Computed values

Within r²SCAN, Ni2Be3Si (P3m1) is found to have a total magnetic moment per atom of 0.0 Bohr magnetons per atom.
TaMnCo4 (P3m1) was studied in r²SCAN, where its total magnetic moment per atom equals 1.6 Bohr magnetons per atom.
Within r²SCAN, Be2Ge3O8 (C2/m) is found to have a total magnetic moment per atom of 0.0 Bohr magnetons per atom.
Within HSE06, Y2Pt2O7 (Pnma) is found to have a total magnetic moment per atom of 0.0 Bohr magnetons per atom.
Within r²SCAN, Sr2La2PtZnPb2 (P-4m2) is found to have a total magnetic moment per atom of 0.0 Bohr magnetons per atom.
CdIr2Se4 (C2/m) was studied in r²SCAN, where its total magnetic moment per atom equals 0.0 Bohr magnetons per atom.
Within r²SCAN+rVV10, C11H10BN2F3 (P1) is found to have a total magnetic moment per atom of 0.0 Bohr magnetons per atom.
Ti2Nb4V4O11 (C2/m) was studied in r²SCAN+U, where its total magnetic moment per atom equals 0.0 Bohr magnetons per atom.
Sr3CaHgSi (P21/m) was studied in r²SCAN, where its total magnetic moment per atom equals 0.0 Bohr magnetons per atom.
Within r²SCAN, ordered PtHg0.2Zn0.8 (Cmcm) is found to have a total magnetic moment per atom of 0.0 Bohr magnetons per atom.
Within r²SCAN, ZrNb2C3 (Immm) is found to have a total magnetic moment per atom of 0.0 Bohr magnetons per atom.
Within HSE06, Ge2ON2 (Cmc21) is found to have a total magnetic moment per atom of 0.0 Bohr magnetons per atom.